[DD-r²SCANH with spin-orbit coupling] NaCuI2 (P3m1): calculated electronic band gap = 3.55 eV
[DFT-HSE06] Zn5InGaO8 (P21/m): calculated electronic band gap = 2.77 eV
[DFT-HSE06] Li7BiSe2 (Immm): calculated electronic band gap = 1.52 eV
[DFT-HSE06] CaZr(AsO4)(PO4) (I-4m2): calculated electronic band gap = 5.63 eV